Simulation summary

Compound, Space group, System, Theory, Remark, Smallest nearest-neighbour separation between iodine atoms [Å], d_min(I–Al) [Å], Smallest nearest-neighbour separation between aluminum atoms [Å]
Al (aluminium), Fm-3m, "randomly placed I atoms on Al sites, defect-to-lattice-site ratio 5.8:100", PBEsol, "the lattice partly rebuilt itself on relaxing; a cell changed shape, which a film might not allow", 3.18, 2.65, 2.56